Computed values

PBEsol ΔSCF on r2SCAN geometries gives gallium-site calcium adjacent to the lithium interstitial in wurtzite GaN [P63mc, No. 186] (charge 0, atom: N with 1 Li at 1.85 Å, 3 Ga at 1.93 to 1.94 Å and 1 Ca at 2.23 Å, 1.9 Å from the defect) (remark: such values missed their lab check) a N 1s binding energy shift with respect to the pristine bulk of -0.61 eV.

PBEsol ΔSCF on r2SCAN+rVV10 geometries predicts that an N atom (bonded to 3 F, and to Hf of the surface) of intact adsorbed NF3 on clean monoclinic HfO2(-111) surface (areal coverage of 0.76 per square nanometer) (remark: not checked against measurements; at best metastable, as a reacted form is lower; less sure, as electrons probably drifted into a level that the hole pulls down) has an EB(N 1s) − EB(N 1s of N bonded to 3 F in gas-phase NF3) of -1.63 eV.

PBEsol ΔSCF on r2SCAN+rVV10 geometries gives an N atom (bonded to 2 C and Si, and to Pt of the surface) of intact adsorbed SiMe3(NMe2) on bare Pt(111) surface (areal coverage of 0.94 per square nanometer) (remark: not checked against measurements) a core-level N 1s binding-energy shift (relative to N bonded to 2 C and Si in gaseous SiMe3(NMe2), after adding the adsorbate-free surface's work function) of 0.96 eV.

r2SCAN ΔSCF on r2SCAN+rVV10 geometries gives an N atom (bonded to 2 C and Hf, and to Si of the surface; one of 2 alike) of intact adsorbed HfCp(NMe2)3 on clean Si(100)-p(2×2) with buckled dimers (areal coverage of 0.85 per square nanometer) (remark: not checked against measurements; partly dissociated, with a bond stretched by over 18%) a core-level N 1s binding-energy shift relative to N bonded to 2 C and Hf in gaseous HfCp(NMe2)3, a mean over 3 such atoms of 1.70 eV, a N 1s ΔEi, initial-state part, relative to N bonded to 2 C and Hf in gaseous HfCp(NMe2)3, averaged over 3 such atoms of 3.36 eV and a ΔEFS, final-state part of the N 1s CLS referenced to N bound to 2 C and Hf in gaseous CpHf(NMe2)3, mean of 3 such atoms of -1.66 eV.

HSE06 ΔSCF predicts that an N atom (bonded to 3 Si at 1.75 to 1.95 Å; 2.4 Å from the defect's centre; 3.6 Å into the amorphous Si3N4 from the interface at the N face (000-1) of GaN) at interstitial H (charge +1; 1.9 Å into the amorphous Si3N4 from the interface at the N face (000-1) of GaN) in a stack of Si3N4 on the polar faces of GaN (remark: atoms' shifts narrowly missed their lab check; one small model of the interface; includes this model's interface dipole) has a shift in the nitrogen 1s core-electron binding energy from its mean inside the pristine GaN of 1.31 eV.

r2SCAN ΔSCF on r2SCAN+rVV10 geometries predicts that an N atom (in C10H31N5Ta; bonded to 2 C and Ta; one of 4 alike) of reacted Ta(NMe2)5 (turned into C10H31N5Ta (with H from the slab, on O)) on am-SiO2 with a surface OH concentration of 4.1 per nm² (areal coverage of 0.69 per square nanometer) (remark: not checked against measurements; one small patch, and a learned potential made the glass; the surface is metastable, as it has a lower form; other products may be lower) has a nitrogen 1s core-level binding-energy shift relative to N bonded to 2 C and Ta in gaseous Ta[N(CH3)2]5, mean of 5 atoms of this kind of -0.15 eV, an initial-state part of the N 1s shift relative to N bonded to 2 C and Ta in gaseous Ta(NMe2)5, a mean over 5 such atoms of 0.49 eV and a screening part of the nitrogen 1s chemical shift, ref. N bound to 2 C and Ta in gaseous PDMAT, averaged over 5 such atoms of -0.64 eV.

r2SCAN ΔSCF on r2SCAN+rVV10 geometries gives an N atom (bonded to 2 C and Hf, and to Ti of the surface; one of 2 alike) of intact adsorbed HfCp(NMe2)3 on bare TiSi2 (001) substrate (C54 phase) (areal coverage of 0.64 per square nanometer) (remark: not checked against measurements; the thin slab distorts; the surface is metastable, as it has a lower form; partly dissociated, with a bond stretched by over 18%; at best metastable, as a reacted form is lower) a core-level N 1s binding-energy shift (relative to N bonded to 2 C and Hf in gaseous HfCp(NMe2)3, a mean over 3 such atoms, after adding the adsorbate-free surface's work function) of -0.54 eV, an initial-state part of the N 1s shift (relative to N bonded to 2 C and Hf in gaseous HfCp(NMe2)3, a mean over 3 such atoms, after adding the adsorbate-free surface's work function) of 1.42 eV and a final-state (screening) part of the N 1s shift (relative to N bonded to 2 C and Hf in gaseous HfCp(NMe2)3, a mean over 3 such atoms, after adding the adsorbate-free surface's work function) of -1.96 eV.

r2SCAN ΔSCF predicts that phosphorus-site nitrogen adjacent to phosphorus-site sulfur in ZB InP (charge +1, atom: N with 4 In at 2.22 to 2.27 Å, part of the defect) (remark: such values missed their lab check; one k-point can split like atoms by about 0.3 eV) has a N 1s binding energy minus that of nitrogen substituting for phosphorus in charge state 0 of 0.29 eV, an initial-state contribution to the N 1s core-level shift relative to substitutional N on the P site in charge state 0 of 0.28 eV and a final-state relaxation contribution to the N 1s BE shift (reference: N on the P sublattice at charge 0) of 0.01 eV.

r2SCAN ΔSCF on HSE06 geometries predicts that an N atom (bonded to 1 Al at 1.90 Å and 3 Ga at 1.94 to 1.98 Å; 3.2 Å from the defect's centre; 6.0 Å into the Al0.25Ga0.75N from the interface at the Ga face (0001) of GaN) at an N vacancy (charge +1; 6.1 Å into the Al0.25Ga0.75N from the interface at the Ga face (0001) of GaN) in a stack of pseudomorphic Al0.25Ga0.75N/GaN(0001) (remark: atoms' shifts narrowly missed their lab check; one small model of the interface; the alloy is an ordered stand-in; includes this model's interface dipole) has a shift in the nitrogen 1s core-electron binding energy from its mean inside the pristine GaN of 0.30 eV.

HSE06 ΔSCF on r2SCAN geometries gives a vacancy on the boron sublattice adjacent to the hydrogen interstitial in h-BN [P63/mmc, No. 194] (at the measured lattice, charge -2, atom: N with 1 H at 1.06 Å and 2 B at 1.40 to 1.41 Å, 1.1 Å from the defect) (remark: such values missed their lab check) a N 1s binding energy shift with respect to the pristine bulk of -2.65 eV.

HSE06 ΔSCF predicts that an N atom (bonded to 1 Si at 1.78 Å and 3 Ga at 1.88 to 1.96 Å; 1.9 Å from the defect's centre; 0.9 Å into the GaN from the interface) at a Ga dangling bond (backed by three N) (charge +1; 1.0 Å into the GaN from the interface) in a stack of (1-100) GaN capped with SiO2 (remark: atoms' shifts narrowly missed their lab check; one small model of the interface) has a defect-induced shift in the N 1s binding energy of the same atom of 1.09 eV.

r2SCAN ΔSCF on HSE06 geometries predicts that an N atom (bonded to 3 Ga at 1.90 to 1.92 Å and 1 Hf at 2.61 Å; 0.0 Å from the defect's centre; 0.9 Å into the GaN from the interface at the N face (000-1) of GaN) at an N dangling bond (backed by three Ga) (charge -1; 0.9 Å into the GaN from the interface at the N face (000-1) of GaN) in a stack of (0001) GaN capped with HfO2 (remark: atoms' shifts narrowly missed their lab check; one small model of the interface) has a defect-induced shift in the N 1s binding energy of the same atom of -1.85 eV.

r2SCAN ΔSCF on r2SCAN+rVV10 geometries predicts that an N atom (in C7H12HfNO; bonded to 2 C and Hf; accepting an H bond from O) of the adsorbed product of the step O-Hf(C5H5)(NMe2)2* + H2O → O-Hf(C5H5)(NMe2)(OH)* + HNMe2 (earlier: HfCp(NMe2)3 binds at O-H and loses NMe2 as HNMe2) on am-Ta2O5 with a surface OH concentration of 4.7 per nm² (areal coverage of 0.79 per square nanometer) (remark: not checked against measurements; one small patch, and a learned potential made the glass; the surface is metastable, as it has a lower form; the product may have lower forms) has a core-level N 1s binding-energy shift relative to N bonded to 2 C and Hf in gaseous HfCp(NMe2)3, a mean over 3 such atoms of -0.06 eV, a N 1s ΔEi, initial-state part, relative to N bonded to 2 C and Hf in gaseous HfCp(NMe2)3, averaged over 3 such atoms of 0.97 eV and a ΔEFS, final-state part of the N 1s CLS referenced to N bound to 2 C and Hf in gaseous CpHf(NMe2)3, mean of 3 such atoms of -1.03 eV.

RPBE ΔSCF on r2SCAN+rVV10 geometries gives an N atom (bonded to 2 C and Ta) of intact adsorbed Ta(NtBu)(NEt2)3 on bare Ir(111) surface (areal coverage of 0.63 per square nanometer) (remark: not checked against measurements) a core-level N 1s binding-energy shift (relative to N bonded to 2 C and Ta in gaseous Ta(NtBu)(NEt2)3, after adding the adsorbate-free surface's work function) of 0.40 eV.

r2SCAN ΔSCF predicts that an N atom (bonded to 6 Ta at 2.19 to 2.32 Å; 3.2 Å from the defect's centre; 2.2 Å into the electrode from the electrode's outer plane) at an N vacancy (4.4 Å into the electrode from the electrode's outer plane) in a stack of TaN(001)/a-SiO2/TaN(001) (+4.0 O/nm²) (remark: atoms' shifts narrowly missed their lab check; one small model of the interface) has a defect-induced shift in the N 1s binding energy of the same atom of -0.58 eV.

HSE06 ΔSCF on r2SCAN+rVV10 geometries gives an N atom (in C8H25N4Ti; bonded to 2 C and Ti; accepting an H bond from O; one of 3 alike) of reacted Ti(NMe2)4 (turned into C8H25N4Ti (with H from the slab, on O)) on hydroxylated (001) face of anatase-phase TiO2 bearing 4.7 terminal OH groups per square nanometer (areal coverage of 0.78 per square nanometer) (remark: not checked against measurements; the real surface's full reconstruction is left out; other products may be lower) a shift in nitrogen 1s binding energy from that of nitrogen bonded to 2 C and Ti in gaseous tetrakis(dimethylamino)titanium of 0.63 eV.